## Fe2MnNi3 (Pmmm, no. 47), ε_biax = +1.5% in the (100) plane
GGA-PBEsol results
density of states within about 0.2 eV of the Fermi level: 1.063 states/eV per atom
spin polarisation near the Fermi level: 25.56 %
largest spin moment on one atom: 2.462 μB
energy relative to the unstrained cell: 6.118 meV/atom
mean in-plane stress, positive in tension: 5.843 GPa

## Hf2Nb3N5 (R-3m), on the lattice of Hf2Zr3N5
PW91 results
remark: doubtful
density of states within about 0.2 eV of the Fermi level: 0.427 states/eV per atom

## CrBr2 (P-3m1)
rev-vdW-DF2 results
density of states within about 0.2 eV of the Fermi level: 1.245 states/eV per atom
mean Fermi velocity: 1.394 10⁵ m/s
spin polarisation near the Fermi level: 100 %
largest spin moment on one atom: 3.656 μB

## CCrTe (Pmn21, no. 31)
GGA-PBE results
density of states within about 0.2 eV of the Fermi level: 0.344 states/eV per atom
spin polarisation near the Fermi level: 65.25 %
largest spin moment on one atom: 2.337 μB